Calculations on the band of the antisymmetric N-H stretch of weakly hydrogen-bonded NH2 bonded to Si (one mode per cell) at the reacting site before the step N-HfCl(NH2)2* + NH3 → N-Hf(NH2)3* + HCl (earlier: HfCl4 binds at N-H and loses Cl as HCl, then NH3 replaces the grafted group's Cl with NH2, releasing HCl (twice)) on β-Si$_3$N$_4$(0001) surface terminated with 6.0 NH$_2$ and 6.0 NH per nm² (simulation cell of 1.5 nm²) with rev-vdW-DF2 (remark: such values missed their lab check in r2SCAN+rVV10) yield a harmonic wavenumber of 3485 cm-1.

With RPBE at r²SCAN's lattice, we obtain for interstitial H next to interstitial H in CaF2 (Fm-3m) (charge 0, D3d symmetry, local vibrational mode: the highest of 3, mainly a stretch of H-H) a harmonic wavenumber of 4533 cm-1.

Calculations on the band of the O-H stretch of weakly hydrogen-bonded OH bonded to Si (the higher in wavenumber of 2 such; one mode per cell) at the reacting site after the step O-H* + RuCpEt(CO)2 → O-Ru(C5H5)(CO)2* + C2H6 on α-cristobalite SiO2(101) with 4.9 single silanols per nm² (1.6 nm² cell) with rev-vdW-DF2 (remark: such values missed their lab check in r2SCAN+rVV10; the product may have lower forms) yield a harmonic wavenumber of 3693 cm-1.

With DFT (PBEsol), we obtain for the band of the C-H stretch of CH3 bonded to N (the higher in wavenumber of 2 such; one mode per cell) at the reacting site after the step SiMe3(NMe2) → SiMe3* + NMe2* on (2×2)-O/Ru(0001), 0.25 ML in hcp hollow sites (simulation cell of 1.0 nm²) (remark: such values missed their lab check in r2SCAN+rVV10; the product may have lower forms) a harmonic wavenumber of 2896 cm-1.

With DFT (PBEsol), we obtain for the band of the in-plane vibration of H bonded to three Mo (mixed with the up-and-down vibration of H bonded to three Mo; the higher in wavenumber of 2 such; one mode per cell) at the reacting site after the step Et* → CH2=CH2* + H* (earlier: Et is adsorbed alone) on bare Mo(110) (1.1 nm² cell) (remark: such values missed their lab check in r2SCAN+rVV10; the product may have lower forms) a harmonic wavenumber of 866 cm-1.

Calculations on the band of the O-H stretch of OH bonded to Al and In (one mode per cell) at the reacting site after the step O-H* + AlMe3 → O-AlMe2* + CH4 on OH-terminated amorphous InGaZnO$_4$ (6.9 OH nm⁻²) (simulation cell of 1.2 nm²) with r²SCAN+rVV10 (remark: such values missed their lab check in r2SCAN+rVV10; one small patch, and a learned potential made the glass; the product may have lower forms) yield a harmonic wavenumber of 3839 cm-1, an anharmonic wavenumber (Morse estimate) of 3653 cm-1 and a harmonic wavenumber with D in place of H of 2796 cm-1.

Calculations on the band of the Mo-O stretch of O bonded to Hf and Mo (one mode per cell) at the reacting site after the step O-MoF5* + H2O → O-MoF4(OH)* + HF (earlier: MoF6 binds at O-H and loses F as HF) on hydroxylated monoclinic HfO2(-111), with 2.3 terminal OH and 2.3 bridging OH per nm² (1.3 nm² cell) with rev-vdW-DF2 (remark: such values missed their lab check in r2SCAN+rVV10; other bonds also changed, which the equation doesn't show; the product may have lower forms) yield a harmonic wavenumber of 885 cm-1.

With rev-vdW-DF2, we obtain for the band of the antisymmetric Ge-H stretch of GeH3 bonded to Ge (2 modes per cell) at the reacting site after the step Ge2H6(g) → Ge2H5* + H* (at the two atoms of one dimer (bare Si and bare Ge)) on Si(001)-(2×1) slab with the remaining surface sites passivated by hydrogen (simulation cell of 2.4 nm²) (remark: the product may have lower forms) a harmonic wavenumber (intensity-weighted mean) of 2072 cm-1.

With HSE06 hybrid DFT, we obtain for the $\mathrm{Al_{Ge}}$-$\mathrm{O_{i}}$ complex in alpha-Ge (at the measured lattice, charge -1, Cs symmetry, local vibrational mode: the highest of 4, shared by the defect's Al and O) a harmonic wavenumber (64-site cell, one k-point) of 968 cm-1.

With HSE06 at r²SCAN's lattice, we obtain for B on Si's site next to O on C's site in 4H-SiC (P63mc) (4H polytype, charge 0, Cs symmetry, local vibrational mode: the only one, mostly of atoms other than the defect's B and O, in a phonon gap) (remark: its lab check passed, but had no case like this) a harmonic wavenumber of 719 cm-1.

With HSE06 at r²SCAN's lattice, we obtain for Sb on Si's site next to interstitial O in zinc-blende SiGe (F-43m) (an ordered alloy, charge -1, Cs symmetry, local vibrational mode: the 3rd highest of 8, mostly of atoms other than the defect's O) a harmonic wavenumber (64-site cell, one k-point) of 457 cm-1.

Calculations on the $\mathrm{C_{As}}$-$\mathrm{Te_{As}}$ complex in zinc-blende GaAs (charge 0, Cs symmetry, local vibrational mode: the 2nd highest of 3) with PBEsol at r²SCAN's lattice yield a harmonic wavenumber (64-site cell, one k-point) of 567 cm-1.

Calculations on the band of the W-O stretch of O bonded to Hf and three W (the 3rd highest in wavenumber of 3 such; one mode per cell) at the reacting site after the step HfCl4 → HfCl3* + Cl* on O-covered W(110) (2×1, 0.5 ML, threefold hollows) (simulation cell of 1.1 nm²) with r²SCAN+rVV10 (remark: such values missed their lab check in r2SCAN+rVV10; the product may have lower forms) yield a harmonic wavenumber of 328 cm-1.

With PBEsol at r²SCAN's lattice, we obtain for Si on Ga's site next to interstitial F in wurtzite GaN (P63mc) (charge 0, Cs symmetry, local vibrational mode: the 3rd highest of 10 found about its light atoms) (remark: further local modes may be missing; may lie within the host's longitudinal optical band) a harmonic wavenumber of 754 cm-1.

With DFT (PBEsol), we obtain for the band of the symmetric Ti-O stretch of O bonded to three Ti (mixed with the symmetric Ti-O stretch of OH bonded to three Ti; the higher in wavenumber of 2 such; one mode per cell) on TiN(111) terminated by a full O layer in the next N positions, with H bound to one O in three (simulation cell of 0.9 nm²) (remark: such values missed their lab check in r2SCAN+rVV10; an idealized termination) a harmonic wavenumber of 611 cm-1.